Simulation summary

Crystal	Case	Method	Remark	Result
amorphous InGaZnO4 with 6.9 OH per nm²	band of the O-H stretch of hydrogen-bonded OH bonded to Ga and In (the lower in wavenumber of 2 such; one mode per cell) at the reacting site after the step O-H* + O-WF5* → (O)2WF4* + HF (earlier: WF6 binds at O-H and loses F as HF), 1.2 nm² cell	PBEsol	such values missed their lab check in r2SCAN+rVV10; one small patch, and a learned potential made the glass; the product may have lower forms	harmonic normal-mode frequency 2907 cm-1
Al(111) (clean)	band of the umbrella of CH3 bonded to C (3 modes per cell) at the reacting site after the step Ru(dmbd)(CO)3 → Ru(dmbd)(CO)2* + CO* (dmbd = 2,3-dimethylbutadiene), in-plane cell area of 1.1 nm²	rev-vdW-DF2	such values missed their lab check in r2SCAN+rVV10; the product may have lower forms	mean harmonic wavenumber weighted by IR intensity 1347 cm-1